Simulation summary

Calculations on the etch step (*GeH)(*Si)2SiH + HCl(g) → (*GeH)(*Si)SiHCl + *SiH (HCl breaking the Si-Si back bond) on Si<sub>0.5</sub>Ge<sub>0.5</sub>(100)-(2×1):H (one H per dimer atom) (reacting Si initially bonded to H (1.49 Å), Si (2.35 Å), Si (2.36 Å) and Ge (2.46 Å), breaking the 2.36 Å bond, cell area 1.22 nm²) with r²SCAN+rVV10 (remark: its k-points omit Γ, so the gap may be too wide; one random arrangement of the alloy) yield a slab valence band maximum (VBM) including surface states, relative to vacuum, before reaction of -5.06 eV and a position of the slab's lowest empty level prior to reaction, with the vacuum level set to zero of -3.38 eV. With r²SCAN+rVV10, we obtain for the etch step (*N)2(*NH)SiF + HF(g) + HF(g) → (*N)2SiF2···*NH2 + HF(g) (HF adding across the Si-N back bond (to *NH), with a second HF as the proton's relay) on β-Si3N4(0001) with 6.0 OH and 6.0 NH per nm² (1.50 nm² cell) (remark: one edge is a state of the slab's back; the surface is metastable, as it has a lower form) a slab valence band maximum (VBM) including surface states, relative to vacuum, before reaction of -6.56 eV, a position of the slab's lowest empty level prior to reaction, with the vacuum level set to zero of -1.94 eV, an E<sub>HOMO</sub> of the reacted slab (E<sub>vac</sub> = 0, any gas product removed) of -6.18 eV and a slab LUMO energy vs. vacuum after reaction, with any gas-phase product removed of -1.60 eV. With r²SCAN+rVV10, we obtain for the etch step (*O)HfF3 + HCl(g) → *OH + HfClF3(g) (HCl breaking the last Hf-O back bond; once the site has reacted with 2 HF; Hf in place of the reacting Si atom; the site also has a dative bond to *OH) on α-cristobalite SiO2(101) with 4.9 single silanols per nm² (1.63 nm² cell) (remark: the reference surface relaxed to a lower form) a slab valence band maximum (VBM) including surface states, relative to vacuum, before reaction of -8.51 eV, a position of the slab's lowest empty level prior to reaction, with the vacuum level set to zero of -1.92 eV, an E<sub>HOMO</sub> of the reacted slab (E<sub>vac</sub> = 0, any gas product removed) of -8.14 eV and a slab LUMO energy vs. vacuum after reaction, with any gas-phase product removed of -1.57 eV. Calculations on the reaction In(CH3)3(g) → In(CH3)2* + CH3* (dissociative adsorption) at the two atoms of one dimer (bare Si and bare Si) on otherwise Cl-covered Si(001)-2×1 (2.36 nm² cell) with r²SCAN+rVV10 (remark: its k-points omit Γ, so the gap may be too wide) yield a highest occupied orbital energy E<sub>HOMO</sub> of the unreacted slab (vacuum level at zero) of -6.06 eV and a slab ε<sub>LUMO</sub> referenced to the vacuum level (before reaction) of -4.90 eV. With HSE06//r²SCAN+rVV10, we obtain for a single-layer MoS<sub>2</sub> sheet with 2.9 sulfur atoms removed per square nanometer and 2 O put in place of each (simulation cell with a 1.40 nm² cross-section parallel to the surface) (remark: a rebuilt layer, which a real surface needn't reach; this coverage is unstable against its neighbours, or a lower structure was missed) an E<sub>VBM</sub> − E<sub>vac</sub> of the slab of -6.23 eV and a lowest empty electronic level of the slab, measured from vacuum of -5.46 eV. Calculations on a full inhibitor layer of butanethiol (bound by BuSH + F* → C4H9S* + HF) on amorphous HfO<sub>2</sub> surface with 6.7 F atoms per nm² (4.2 molecules per nm² in a 1.19 nm² surface cell) with r²SCAN+rVV10 (remark: one patch of a glass that a learned potential made; sensitive to the site; the full layer is unfavourable at 200 °C and 100 Pa; the slab has a lower form; this layer may not form) yield a highest occupied state of the slab referenced to the vacuum level of -5.30 eV and an energy of the slab's lowest empty electronic level with the vacuum level at zero of -2.08 eV. With r²SCAN+rVV10, we obtain for the etch step (*Ge)2(*GeH)GeH + CF2(g) → (*Ge)2GeH-CF2-*GeH (CF2 inserting into the Ge-Ge dimer bond) on germanium (100) surface in the 2×1 reconstruction with one hydrogen atom at each end of every dimer (computational cell spanning 1.28 nm² in the surface plane) (remark: its k-points omit Γ, so the gap may be too wide) a slab valence band maximum (VBM) including surface states, relative to vacuum, before reaction of -4.92 eV and a position of the slab's lowest empty level prior to reaction, with the vacuum level set to zero of -3.54 eV.